Task: estimate the DD-RSH-CAM result for Re_In in indium phosphide (InP).
Answer: closest rhenium–phosphorus distance, charge state +2 2.30 Å, distance of the Re atom from the lattice site, charge +2 0.05 Å, closest rhenium–phosphorus distance, charge state +1 2.31 Å, distance of the Re atom from the lattice site, charge +1 0.04 Å, closest rhenium–phosphorus distance, charge state 0 2.31 Å and distance of the Re atom from the lattice site, charge 0 0.03 Å